wurtzite GaN (P63mc), Fe on Ga's site next to Zn on Ga's site, charge -1, spin 5/2, about Cs symmetry, nucleus: Ga with 4 N at 1.94 to 1.95 Å, 3.19 Å from the atom with the most spin, mean of 2 alike, the lower in isotropic coupling's size of 2 such
functional: hybrid DFT (HSE06)
remark: the isotropic part lacks core polarization
smallest-magnitude principal value of the ⁶⁹Ga hyperfine tensor: 4.66 MHz
intermediate-magnitude principal value of the ⁶⁹Ga hyperfine tensor: 5.46 MHz
⁶⁹Ga A-tensor eigenvalue of largest magnitude: 7.59 MHz

monoclinic gallium oxide, (Ca_Ga–In_Ga) defect complex, charge +1, spin 1, on the Ga site with 6 O at a mean 2.00 Å and the Ga site with 6 O at a mean 2.00 Å, about C1 symmetry, nucleus: Ga with 4 O at 1.80 to 1.90 Å, 3.88 Å from the atom with the most spin
functional: hybrid DFT (HSE06)
remark: the isotropic part lacks core polarization
smallest-magnitude principal value of the ⁶⁹Ga hyperfine tensor: -36.6 MHz
intermediate-magnitude principal value of the ⁶⁹Ga hyperfine tensor: -38.9 MHz
⁶⁹Ga A-tensor eigenvalue of largest magnitude: -40.2 MHz